Simulation summary

PBE gives Ta2Si [I4/mcm] (+3% biaxial strain in the (110) plane) a DOS near E_F (about ±0.2 eV) of 0.587 states/eV per atom, an energy relative to the unstrained structure of 33.81 meV/atom and a ⟨σ_∥⟩ (tension positive) of 10.65 GPa.